Simulation summary

* K4 S3 Se1 Si1 (No. 218): derived from HSE06, and from the study of self-trapping (r2SCAN+rVV10, with the carrier's self-interaction removed), with any spin-orbit correction calculated band gap (including any spin-orbit correction) minus the self-trapped hole level depth 2.70 eV